With DFT (LDA), we obtain for polar orthorhombic (Pca21) ZrO2 with Ga on 3.12% of the cation sites, Sc on 3.12% of the cation sites and compensating vacancies on 1.56% of the O sites (stress-free, one quasi-random Zr30GaScO63 cell) a mean static permittivity (at fixed strain) of 25.6, a static permittivity along the long axis a (at fixed strain) of 21.5, a static permittivity along b (at fixed strain) of 26.3 and a static permittivity along the polar axis c (at fixed strain) of 29.0.